Calculated properties

formula & system & method & result \\
\hline
gas-phase abstraction Rh(EtCp)(chd) + H → Rh(cyclo[CH2CHCHCHCHCH])(EtCp) + H2 & chd: 1,3-cyclohexadiene & ωB97X-D3(BJ) & ΔrS(298 K, 1 bar) 27.9 J/(mol K); vibrational zero-point term in ΔrH -8.9 kJ/mol \\
homogeneous gas-phase protolytic reaction between NbF5 and PH3 producing Nb(PH2)F4 and HF & - & ωB97X-D3(BJ) & ΔrS(298 K, 1 bar) 6.0 J/(mol K); vibrational zero-point term in ΔrH 1.7 kJ/mol \\
gas-phase abstraction ScCp2Cl + CH3 → ScCp2 + CH3Cl & - & ωB97X-D3(BJ) & ΔrS(298 K, 1 bar) 9.0 J/(mol K); vibrational zero-point term in ΔrH 10.4 kJ/mol \\
gas-phase reaction WCl5 + Si(OH)(OSiH3)3 → W(OH)Cl4 + SiCl(OSiH3)3 & second reactant: a molecular model of a lone silanol; surface modeled: silica & ωB97X-D3(BJ) & ΔrS(298 K, 1 bar) 7.3 J/(mol K) \\
the gas-phase protolysis Mo(CH3O)Cl4 + CH3OH → Mo(CH3O)2Cl3 + HCl & - & ωB97X-D3(BJ) & ΔrS(298 K, 1 bar) -28.0 J/(mol K); vibrational zero-point term in ΔrH -8.8 kJ/mol \\
gas-phase oxidative addition MoHCp(CO)2 + HI → MoH2CpI(CO)2 & - & ωB97X-D3(BJ) & ΔrS(298 K, 1 bar) -151.2 J/(mol K); vibrational zero-point term in ΔrH 11.6 kJ/mol \\
homogeneous gas-phase protolytic reaction between AlF2I and HI producing AlFI2 and HF & - & ωB97X-D3(BJ) & ΔrS(298 K, 1 bar) -3.8 J/(mol K); vibrational zero-point term in ΔrH 6.1 kJ/mol \\
the gas-phase abstraction Zn(C2H5)2 + Cl → Zn(CH3CH)(C2H5) + HCl & - & ωB97X-D3(BJ) & ΔrS(298 K, 1 bar) 38.6 J/(mol K); vibrational zero-point term in ΔrH -17.0 kJ/mol \\
the gas-phase abstraction Pt(CH3)2(cod) + O → Pt(cyclo[CH2CH2CHCHCH2CHCHCH])(CH3)2 + OH & cod: 1,5-cyclooctadiene & ωB97X-D3(BJ) & ΔrS(298 K, 1 bar) 38.5 J/(mol K); vibrational zero-point term in ΔrH -15.1 kJ/mol \\
gas-phase oxidative addition Ir(EtCp)(CO) + SiH2Cl2 → Ir(SiH2Cl)(EtCp)Cl(CO) & - & ωB97X-D3(BJ) & ΔrS(298 K, 1 bar) -200.1 J/(mol K); vibrational zero-point term in ΔrH 7.6 kJ/mol \\
vapor-phase conversion of Ga(C2H5)(CH3)2 and Zn(C2H5)2 into Ga(C2H5)2(CH3) and Zn(C2H5)(CH3) by exchange of ligands & - & ωB97X-D3(BJ) & ΔrS(298 K, 1 bar) -4.7 J/(mol K); vibrational zero-point term in ΔrH -0.2 kJ/mol \\
the gas-phase ligand exchange Cu(dmap)2 + Zn(C2H5)2 → Cu(C2H5)(dmap) + Zn(C2H5)(dmap) & dmap: 1-dimethylamino-2-propoxide & ωB97X-D3(BJ) & ΔrS(298 K, 1 bar) 13.6 J/(mol K); vibrational zero-point term in ΔrH -0.9 kJ/mol \\